Simulation summary

With DFT-r2SCAN, we obtain for an O atom (bonded to 1 Ga and 2 Zn; 2.58 Å from the defect) at interstitial H (charge -1; as H on metal; nearest metals Zn at 1.7 Å, Zn at 1.9 Å, In at 2.2 Å, Ga at 2.7 Å and Ga at 3.1 Å) in a-InGaZnO4 (cooling rate 3 K/ps) (remark: not checked against measurements; a learned potential made the glass; usually not the lowest form at this charge; includes a lasting rearrangement of the glass; without the cell's charged background, about 0.2 eV higher per unit of positive charge; with the core hole its sign may differ) an O 1s binding energy shift without final-state effects, relative to the O average in the defect-free film of -0.42 eV and an initial-state oxygen 1s core-electron binding energy minus that of the same atom without the defect of -0.13 eV.